Computed values

compound, system, functional, remark, piezoelectrically stiffened longitudinal sound velocity along the c axis [km s⁻¹]
"Mg and Ge co-doped wurtzite GaN (16.7% and 16.7% of cation sites, respectively)", "zero stress, one Ga₃₂Mg₈Ge₈N₄₈ special quasirandom structure (SQS)", PBEsol, not checked against measurements, 7.81
"Be and Ge co-doped wurtzite AlN (25% and 25% of cation sites, respectively)", "zero stress, one Al₂₄Be₁₂Ge₁₂N₄₈ special quasirandom structure (SQS)", LDA, -, 10.00
wurtzite AlN with O on 6.25% of the anion sites and compensating vacancies on 2.08% of the cation sites, "(0001) film at -2% biaxial strain, Al47N45O3 cell", r2SCAN, not checked against measurements, 11.44
"Sr and Ti co-doped wurtzite GaN (8.33% and 8.33% of cation sites, respectively)", "zero stress, one Ga₄₀Sr₄Ti₄N₄₈ special quasirandom structure (SQS)", HSE06, not checked against measurements, 7.41